First-principles data

At the DFT-r2SCAN level, AlY4Se2S in P2/m shows a DOS at EF of 0.36 per eV per atom.
At the DFT-r2SCAN level, avogadrite (KBF4) in Pnma shows an electron effective mass along the b axis of 0.60 mₑ, an electron effective mass along [100] of 0.61 mₑ and an effective mass of electrons along the crystallographic c axis of 0.61 mₑ.